Simulation summary

formula, system, theory, remark, result
vacant Si site near the boundary between SiO2 and a Si(111) substrate, "d = 1.5 Å into Si from interface 2, 4 bonded Si neighbours", HSE06, one site in one model; the carrier is trapped on other atoms nearby; this method missed its lab check, isotropic Si-29 hyperfine coupling of the atom with the most spin (charge state -1) -379.2 MHz
a Si vacancy near the interface of HfO2 on Si(001), "1.6 Å into the Si from interface 2, the lower (001) face of Si against HfO2, at a site bonded to 4 Si", HSE06, one site in one model; the defect moves or rebonds away from this site; this method missed its lab check, isotropic Si-29 hyperfine coupling of the atom with the most spin (charge state +1) -228.5 MHz